First-principles data

Calculations on trigonal NaAlW2O8 (sodium aluminum double tungstate) (P-3m1) with r2SCAN meta-GGA yield a volume of 13.9 Å³/atom.